{"formula": "MnCo4Ge6", "sg": "I-42m", "xc": "r2SCAN meta-GGA", "a-axis length [Å]": 6.080, "c-axis lattice parameter [Å]": 8.577, "ρ [g/cm^3]": 7.610, "average nearest-neighbor distance [Å]": 2.327}
{"formula": "BaLa2Mn2O7", "sg": "Cmcm", "xc": "PBE+U", "a-axis length [Å]": 20.83, "lattice constant b [Å]": 5.666, "c-axis lattice parameter [Å]": 5.625}
{"formula": "Al5B2P2As5", "sg": "R3m", "xc": "r2SCAN meta-GGA", "a-axis length [Å]": 3.799, "c-axis lattice parameter [Å]": 65.88, "ρ [g/cm^3]": 3.587, "average nearest-neighbor distance [Å]": 2.279, "shortest center-to-vertex distance in the P coordination polyhedron [Å]": 2.272, "maximum first-shell bond length around phosphorus [Å]": 2.368}
{"formula": "CaPb2Te3", "sg": "Immm", "case": "-1% uniaxial strain along [010]", "xc": "r2SCAN meta-GGA", "a-axis length [Å]": 4.595, "lattice constant b [Å]": 6.428, "c-axis lattice parameter [Å]": 13.82, "ρ [g/cm^3]": 6.810, "average nearest-neighbor distance [Å]": 3.214, "shortest center-to-vertex distance in the Ca coordination polyhedron [Å]": 3.214}
{"formula": "TaMo3", "sg": "Immm", "xc": "r2SCAN meta-GGA", "a-axis length [Å]": 3.188, "lattice constant b [Å]": 4.508, "c-axis lattice parameter [Å]": 9.017, "ρ [g/cm^3]": 12.01, "average nearest-neighbor distance [Å]": 2.740, "shortest center-to-vertex distance in the Ta coordination polyhedron [Å]": 2.761}
{"formula": "Sc2V2AsP3O16", "sg": "Cm", "case": "spins ferromagnetic", "xc": "r2SCAN meta-GGA", "a-axis length [Å]": 15.13, "lattice constant b [Å]": 5.337, "c-axis lattice parameter [Å]": 7.951, "ρ [g/cm^3]": 3.715, "average nearest-neighbor distance [Å]": 1.640, "conventional unit-cell parameter β [deg]": 121.0}
{"formula": "Nb3Mo2CrC2N4", "sg": "Cm", "xc": "r2SCAN meta-GGA", "a-axis length [Å]": 12.39, "lattice constant b [Å]": 2.899, "c-axis lattice parameter [Å]": 7.568, "ρ [g/cm^3]": 8.081, "average nearest-neighbor distance [Å]": 2.144, "conventional unit-cell parameter β [deg]": 114.4}
{"formula": "Sr2LuRuO6", "sg": "P4/mmm", "xc": "r2SCAN meta-GGA", "remark": "not the ground state", "a-axis length [Å]": 4.114, "c-axis lattice parameter [Å]": 8.130, "ρ [g/cm^3]": 6.604, "average nearest-neighbor distance [Å]": 2.168}